According to the study of doping limits (r2SCAN, against HSE06's band edges), RbLaO2 (R-3m) has a p-type pinning energy relative to the VBM of 0.87 eV and an upper limit of the Fermi level under n-type doping, measured down from the CBM of 0.84 eV. According to r2SCAN+rVV10, tetragonal KAgIn2S4 (I-4) has a crystal density of 4.17 g cm⁻³, an energy relative to competing phases of 70 meV per atom and a cohesive energy (E_coh) of 3.49 eV atom⁻¹. At the r2SCAN meta-GGA level, antiperovskite Ca3BiN (Pm-3m) shows a B_0 of 59 GPa. According to r2SCAN meta-GGA, Ba2SiSe2S2 (P21/m) has an ε_elec from r2SCAN of 4.80. At the r2SCAN+rVV10 level, the (0001) surface plane of trigonal AlSiAs4Te3 (P-3) shows a surface energy of 0.1 J m-2. According to r2SCAN+rVV10, Hg3Cd8RuTe8Se4 (Cm) has a volume of 32 Å3/atom. According to r2SCAN+D4, PtAu2Se4 (P2/m) has a crystal density of 8.62 g cm⁻³, an energy relative to competing phases of 42 meV per atom and a total density of states (TDOS) at E_F of 0.05 per eV per atom. At the r2SCAN meta-GGA level, tetragonal NaCuZnSiS4 (I-4) shows a formation energy of -0.9 eV atom⁻¹. At the r2SCAN meta-GGA level, the (10-10) surface of Zr4SiC3 (P63/mmc) shows a surface energy of 1.9 J m-2. At the r2SCAN meta-GGA level, InRe3N6 (P6322) shows a crystal density of 10.62 g cm⁻³. At the HSEsol level, monoclinic Mg14Cd6Zn14TeSe35 (Cm) shows a formation energy of -1.0 eV atom⁻¹. At the r2SCAN+rVV10 level, monoclinic PtRhSbTe3 (P2_1) shows a volume of 23 Å3/atom. According to r2SCAN meta-GGA, monoclinic IrSiP3 (Pc) has a B_0 of 163 GPa. At the r2SCAN+rVV10 level, CdZn2BeTe4 (I-4) shows a crystal density of 5.63 g cm⁻³, an energy relative to competing phases of 19 meV per atom and a cohesive energy (E_coh) of 2.80 eV atom⁻¹. According to r2SCAN+rVV10, CsCu4Sb3 (P4/mmm) has a volume of 22 Å3/atom. At the r2SCAN meta-GGA level, tetragonal NiRh2O6 (P4_2/mnm) shows a formation energy of -0.9 eV atom⁻¹.